La₂PtSn (Amm2) by r2SCAN meta-GGA → ε′(633 nm) -2.2, imaginary relative permittivity (2nk) at 633 nm 18